Crystal  Symmetry  Case  Theory  Remark  Result
Cd3SeTe2  Immm  -  DFT-PBEsol  -  mass per unit volume 7.274 g/cm³; nearest-neighbor distance averaged over all atoms 2.886 Å; a-axis lattice constant 4.124 Å; lattice constant b 5.901 Å; c-axis length 12.60 Å; average distance from the Cd site to its 6 nearest neighbors 2.948 Å
V2ZnCaO7  C2  -  hybrid DFT (HSE06)  -  average distance from the Zn site to its 6 nearest neighbors 2.137 Å
Pd3Au2Sn3  R-3m  -  DFT-PBEsol  -  minimum optical phonon frequency ω_min at the Γ point (imaginary modes negative) -35.95 cm-1
AlInCaF6  P312  -  WC  -  theoretical minimum direct band gap 4.394 eV
Bi2Au2NaRb3  Pm  -  PET-MAD-S 1.6 (machine-learned potential)  -  ΔH_f -0.48 eV/atom
NiFe3Si4  R3  -  SevenNet-l3i5 (machine-learned potential)  -  elastic stiffness coefficient c44 61.16 GPa; isotropic Poisson ratio (VRH) 0.359; v_L (polycrystal) 6.968 km/s; transverse sound velocity v_t of the polycrystalline aggregate 3.270 km/s; Debye characteristic temperature from elastic data 491.4 K
GeSn6C  R3m  at 8 GPa  DFT-PBEsol  -  electronic density of states near the Fermi level (within about 0.2 eV) 0.343 states/eV per atom
2H-ScCuO2  P63/mmc  +1.2% shear strain between [1-100] and [11-20]  HSE06+BSE  -  BSE refractive index at 589 nm 2.505
CO2  C2/c  at 6 GPa  revM11  -  theoretical minimum direct band gap 14.54 eV
SnAg2BaSe4  P2  -  BLYP  doubtful: it includes the strain energy of another functional's geometry  energy relative to the I-42m ordering 104.7 meV per atom
Y2GaAl4Si  Amm2  -  hybrid DFT (HSE06)  -  electronic density of states near the Fermi level (within about 0.2 eV) 0.181 states/eV per atom
NiCoTi2Si2  R3m  +3% biaxial strain in the (0001) plane, other dimensions held  TM  doubtful: the average over energy may be far from the value at the Fermi level itself, and can even change the other way  electronic density of states near the Fermi level (within about 0.2 eV) 0.714 states/eV per atom